Crystal, Symmetry, Case, Functional, Result
ilmenite-type magnesium metagermanate, -, -1.5% biaxial strain in the (10-10) plane, MACE-MPA-0+D3(BJ) (machine-learned potential), "energy relative to the unstrained cell 4.821 meV/atom; mean in-plane stress, positive in tension -5.333 GPa"
B2AsN, P-4m2, +1% biaxial strain in the (001) plane, DFT (LDA), "energy relative to the unstrained cell 2.505 meV/atom; mean in-plane stress, positive in tension 4.496 GPa"
cuprite cuprous oxide, -, +1.5% uniaxial strain along [111], optB88-vdW, "energy relative to the unstrained cell -0.156 meV/atom; uniaxial stress, positive in tension -0.143 GPa"
CdSnSb2, I-42d, +2.4% biaxial strain in the (100) plane, PET-MAD-S 1.6+D3(BJ) (machine-learned potential), "energy relative to the unstrained cell 5.806 meV/atom; mean in-plane stress, positive in tension 1.174 GPa"
Zn2STe, P3m1, "+3% uniaxial strain along [0001], other dimensions held", N12, "energy relative to the unstrained cell 6.873 meV/atom; uniaxial stress, positive in tension 3.381 GPa"
PbSnSSe, P2/m, +0.8% biaxial strain in the (010) plane, r2SCAN+rVV10+SOC, "energy relative to the unstrained cell 1.106 meV/atom; mean in-plane stress, positive in tension 0.826 GPa"
SrSbBiO6, P312, "+3% uniaxial strain along [11-20], other dimensions held", PET-OMat-S (machine-learned potential), "energy relative to the unstrained cell 7.772 meV/atom; uniaxial stress, positive in tension 5.117 GPa"
delta′-dititanium nitride, -, +2% biaxial strain in the (001) plane, GFN1-xTB (tight binding), "energy relative to the unstrained cell 5.582 meV/atom; mean in-plane stress, positive in tension 3.508 GPa"
GaAl3N4, C2/m, -1% biaxial strain in the (001) plane, DFT (PBEsol), "energy relative to the unstrained cell 3.202 meV/atom; mean in-plane stress, positive in tension -5.726 GPa"
Ba2AgCu, R3m, -1% biaxial strain in the (11-20) plane, MACE-MPA-0 (machine-learned potential), "energy relative to the unstrained cell 0.648 meV/atom; mean in-plane stress, positive in tension -0.266 GPa"
full-Heusler TaFe2Al, -, +0.8% biaxial strain in the (110) plane, PET-OMat-S (machine-learned potential), "energy relative to the unstrained cell 2.268 meV/atom; mean in-plane stress, positive in tension 3.472 GPa"
3R-silver aluminate, -, -0.8% biaxial strain in the (0001) plane, DFT (PBEsol), "energy relative to the unstrained cell 1.871 meV/atom; mean in-plane stress, positive in tension -3.063 GPa"
h-BN, P63/mmc, -2.4% biaxial strain in the (0001) plane, rev-vdW-DF2, "energy relative to the unstrained cell 37.03 meV/atom; mean in-plane stress, positive in tension -29.00 GPa"
Na3Ag3Sb2, R-3m, +2% uniaxial strain along [0001], vdW-DF2, "energy relative to the unstrained cell 0.744 meV/atom; uniaxial stress, positive in tension 0.522 GPa"
Sr3PbSe4, P4/mmm, +0.5% biaxial strain in the (001) plane, SevenNet-0+D3(BJ) (machine-learned potential), "energy relative to the unstrained cell 0.508 meV/atom; mean in-plane stress, positive in tension 0.533 GPa"
beta-lead dioxide, P42/mnm, +0.5% biaxial strain in the (110) plane, r2SCAN+SOC, "energy relative to the unstrained cell 0.839 meV/atom; mean in-plane stress, positive in tension 1.887 GPa"